DFT results

1. AlGaIn2SiTe4 (P1, No. 1), temperature: 300: r2SCAN+rVV10 c-axis lattice thermal conductivity at 300 K from the Boltzmann transport equation with r2SCAN 4.61 W/m-K
2. chalcopyrite BeGeP2, temperature: 300: DFT-r2SCAN c-axis lattice thermal conductivity at 300 K from the Boltzmann transport equation with r2SCAN 70.06 W/m-K